When Mg2Cu4Si2S2SbTe5 (P1) (close pair) is calculated with HSE06 hybrid DFT (remark: doubtful: it includes the strain energy of another functional's geometry), the defect pairing energy (negative when pairing is favourable) is -0.747 eV.

We ran rev-vdW-DF2 on AlGa3TeSeS2 (Cm) and found that its formation energy from the elements is -0.6 eV/atom.

We ran EAM (force field) on Fe2Pt2PdNi (Cm) (remark: without LO-TO splitting) and found that its highest-frequency Γ mode without LO–TO splitting is 251 cm-1.

We ran r2SCAN meta-GGA on BaCu2Sb2Se6 (010) (P-1) (film 20.4 angstroms in thickness) and found that its electron affinity χ is 4.7 eV.